Computed values

r²SCAN+rVV10 gives Rb2Ce2TiS6 in C2/m a formation energy of -1.90 eV per atom. r²SCAN predicts that EuI2·2H2O in C2/c has a formation energy of -1.34 eV per atom.